Simulation summary

CsNa5S3 in P-3m1 | r2SCAN | magnetic moment: 0.00 μ_B/atom